Simulation summary

## Mo(110) slab with a p(2×1) array of O adatoms in threefold-coordinated hollows (½ monolayer), surface Mo atom (bonded to 2 O and 10 Mo, and to Cl of the adsorbate; 1.0 Å below the adsorbate-free surface's top heavy atom) beside reacted AlCl3 (split into AlCl2 (on O) and Cl (on Mo)), coverage 0.89 × 10¹⁴ cm⁻²
r2SCAN ΔSCF on r2SCAN+rVV10 geometries results
remark: its lab check passed, but had no case like this; other products may be lower
Mo 3d5/2 core-electron binding energy (CEBE) from E$_F$ on a scale anchored to one measured line: 228.36 eV
Mo 3d5/2 binding energy shift relative to the substrate peak: 0.47 eV
initial-state contribution to the Mo 3d5/2 core-level shift relative to the substrate peak: 0.62 eV
final-state relaxation term in BE(Mo 3d5/2) − BE(substrate Mo 3d5/2): -0.15 eV